First-principles data

Rh2RuTe6 (space group Pnnm, No. 58) by r2SCAN+rVV10 => magnetic moment 0.00 Bohr magnetons per atom
chromium tantalate (space group I4_1md, No. 109) by r2SCAN+U => density 7.54 g/cm³
LiCoTe (space group F-43m, No. 216) by DFT-r2SCAN => density 5.32 g/cm³, energy above the convex hull of competing phases 323 meV atom⁻¹, cohesive energy of the solid 3.17 eV atom⁻¹, D(EF) 0.11 per eV per atom
BaSr2PbO (space group P4/mmm, No. 123) by r2SCAN+rVV10 => density 6.12 g/cm³, energy above the convex hull of competing phases 27 meV atom⁻¹, cohesive energy of the solid 4.07 eV atom⁻¹, D(EF) 0.02 per eV per atom